Calculated properties

Calculations on C₆Pb₂Zr₇ (space group P3̄m1) with DFT-r2SCAN yield a formation energy of -0.85 eV per atom.
With r2SCAN+rVV10, we obtain for a neutral sulfur vacancy defect in MgS₃Zr (space group C2/m) (S-rich) a formation energy of 3.55 eV.
Calculations on NH4RbCd2F6 (space group Pmn21) with r2SCAN+rVV10 yield a shear modulus of 23 GPa and a Young's modulus of 62 GPa.
With r2SCAN+U, we obtain for CoO₄V (space group Cmcm) (element: O) an energy of a vacancy of O in a face of 0.24 eV.
With DFT-r2SCAN, we obtain for Fe₇Rh₆ (space group R3̄) a formation energy of -0.23 eV per atom.
Calculations on the (110) Cu₂Se₃Si surface (space group Cc) with r2SCAN+rVV10 yield a surface energy of 0.52 J/m².
With r2SCAN+U+rVV10, we obtain for Cu₂O₁₂Ti₅ (space group P2₁/c) a bulk modulus of 205 GPa.
With DFT-r2SCAN, we obtain for Al₈F₂₅ (space group P4̄2m) a density of 2.57 g/cm³, an energy above competing phases of 19 meV/atom and a cohesive energy of 5.26 eV/atom.